triclinic SnTiO3 in P-1, Ga substitutional on Ti, 1 in 6 | r2SCAN+rVV10 | ΔE_sub: 4.82 eV
BaSr3Sb2O in I4mm | SevenNet-l3i5 (machine-learned potential) | Voigt–Reuss–Hill shear modulus: 16.14 GPa | aggregate Young's modulus Y (VRH): 41.81 GPa | elastic stiffness constant C11: 57.63 GPa | elastic stiffness constant C12: 25.94 GPa | elastic stiffness constant C13: 21.64 GPa | elastic stiffness constant C33: 52.89 GPa
orthorhombic TaVCu in Cmmm | PBEsol | ΔEf: 0.05 eV per atom
RaCa2Sb2 in P-3m1, (11-20) surface, 10.3 Å film | N12 | surface energy per unit area: 0.52 J/m2
orthorhombic MnRh6Al5(010) surface in Cmmm, 12.6 Å film | r²SCAN | surface energy per unit area: 2.19 J/m2
ScCoZn in P31m, neutral H interstitial, 27-atom cell, from the pure elements | SevenNet-0 (machine-learned potential) (remark: doubtful: it relaxed to a cell whose proportions differ from the given one's by over 8%) | ΔEf: -0.54 eV
hexagonal HfAu2Al(10-10) surface in P6_3/mmc, 11.4 Å film | r²SCAN | electron work function: 4.20 eV
monoclinic Mg3Cd2HgTe6 in Cm | PBEsol | ΔEf: -0.55 eV per atom
trigonal TaWGe in P31m, Nb substitutional on Ta, 1 in 9 | r2SCAN+SOC | ΔE_sub: -0.15 eV
tetragonal Ba3LaO4(100) surface in I4/mmm, 5.4 Å film | r2SCAN+D4 | electron work function: 2.63 eV
rhombohedral YZr2Zn9 in R-3m | HISS | calculated band gap Eg: 0.00 eV
tetragonal SrPd2Au4(100) surface in I4/mmm, 3.5 Å film | r2SCAN+SOC | electron work function: 5.38 eV
2H-WTe2 in P63/mmc, As substituting for Te, 1 in 16 | r2SCAN+rVV10 | a: 3.542 Å | cell parameter along the c axis: 13.99 Å | ⟨d⟩ from the doped site to its 3 NNs: 2.524 Å | relative change in volume per atom: -1.966 %
Sc3Pt2Sn3 in P31m, neutral Sc vacancy, 24-atom cell | BEEF-vdW | DOS within ~0.4 eV of EF: 0.484 states/eV per atom
orthorhombic Cd2HgS2Se in Cmc2_1 | HSE06 | calculated band gap Eg: 1.45 eV
cubic Cu3AsS4 in P-43m, Cl substitutional on S, 1 in 16 | r²SCAN | DOS within ~0.4 eV of EF: 0.347 states/eV per atom